Calculated properties

BaCaCu8As4 (C2/m) by PBEsol => mean density of states in a window of roughly ±0.4 eV centred on EF 0.352 states/eV per atom
ScTi2VO6 (R3), R3 site ordering, fraction of unlike pairs = 88% by r2SCAN => mean density of states in a window of roughly ±0.4 eV centred on EF 0.457 states/eV per atom, spin polarization around the Fermi energy 67.20 %, maximum local spin moment 2.364 Bohr magnetons, E − E(R3 order, 100% unlike pairs) 4.884 meV per atom
Nb6MoPd (Cmmm) by PBEsol => mean density of states in a window of roughly ±0.4 eV centred on EF 0.825 states/eV per atom, configurational energy (I4/mmm ordering taken as zero) -29.30 meV per atom
Ge5Te7 (C2/m) by r²SCAN-L (remark: doubtful) => mean density of states in a window of roughly ±0.4 eV centred on EF 0.553 states/eV per atom
MnFe8Pt2Pd (Amm2) by r²SCAN+rVV10 (remark: not the ground state) => mean density of states in a window of roughly ±0.4 eV centred on EF 0.725 states/eV per atom, spin polarization around the Fermi energy -64.51 %, maximum local spin moment 3.853 Bohr magnetons
ordered Hf2.5Ti0.5CN2 (C2/m), +1.5% (001) biaxial strain by BLYP => mean density of states in a window of roughly ±0.4 eV centred on EF 0.297 states/eV per atom
Hf3C2Sb (P63/mmc), +1.5% biaxial strain in the (0001) plane, other dimensions held by AM05 => mean density of states in a window of roughly ±0.4 eV centred on EF 0.352 states/eV per atom
BaSrCdLaTe4 (P2/m) by r2SCAN (remark: doubtful: the average over energy may be far from the value at the Fermi level itself, and can even change the other way) => mean density of states in a window of roughly ±0.4 eV centred on EF 0.451 states/eV per atom
RuCo3Si8 (Cmmm) by PBEsol => mean density of states in a window of roughly ±0.4 eV centred on EF 0.411 states/eV per atom
Ta6CP5 (Amm2) by HSE06 => mean density of states in a window of roughly ±0.4 eV centred on EF 0.189 states/eV per atom
Sr2PtAuZn12 (I4/mmm) by HSE03 => mean density of states in a window of roughly ±0.4 eV centred on EF 0.405 states/eV per atom
NiPdAuZn3 (I4/mmm) by r²SCAN+rVV10 => mean density of states in a window of roughly ±0.4 eV centred on EF 0.307 states/eV per atom
PdCuIn (P-6m2), keeping the AgCuIn lattice by r²SCAN+rVV10 => mean density of states in a window of roughly ±0.4 eV centred on EF 0.348 states/eV per atom
ordered Ba0.5Ca1.5Rh3Cu (R3m), -3.6% strain applied along the [0001] axis by vdW-DF-cx => mean density of states in a window of roughly ±0.4 eV centred on EF 0.932 states/eV per atom
ordered Zr2ZnIn0.25Ga0.75 (Immm), biaxially strained by -4.5% in the (010) plane, cell otherwise fixed by PBEsol => mean density of states in a window of roughly ±0.4 eV centred on EF 0.647 states/eV per atom, E(ε) − E(0) 63.12 meV per atom, average of the two in-plane principal stresses (tension taken as positive) -13.36 GPa
ordered ZrIn0.5Al0.25Ga0.25 (Cmmm), +2% (001) biaxial strain by optB88-vdW => mean density of states in a window of roughly ±0.4 eV centred on EF 0.706 states/eV per atom